First-principles data

Sc at the Σ7 (21-30) symmetric tilt boundary about [0001] in hcp Ru, 1.64 solute atoms per nm² / RPBE (remark: the same calculation in r2SCAN missed its lab check) / impurity segregation energy at its preferred segregation site, relative to its preferred site in bulk ruthenium (negative if bound): -1.97 eV